PBEsol+DMFT gives Fe5Al8 [I-43m] a maximum PM-phase persistent d-shell moment of 1.301 μ_B and a largest instantaneous d-shell magnetic moment of 2.049 μ_B. PBEsol+DMFT gives Ni$_3$AuSn$_6$ [C2/m] a maximum PM-phase persistent d-shell moment of 0.046 μ_B, a largest instantaneous d-shell magnetic moment of 0.956 μ_B and a ratio of the quasiparticle effective mass to the band mass of 1.117. PBEsol+DMFT gives tetragonal Fe2B [I4/mcm] a maximum PM-phase persistent d-shell moment of 1.066 μ_B and a largest instantaneous d-shell magnetic moment of 2.023 μ_B. PBEsol+DMFT predicts that Ti$_4$NiZn(110) surface [P4/mmm] (6.3 Å film) has a maximum PM-phase persistent d-shell moment of 0.840 μ_B, a largest instantaneous d-shell magnetic moment of 1.875 μ_B and a ratio of the quasiparticle effective mass to the band mass of 1.579.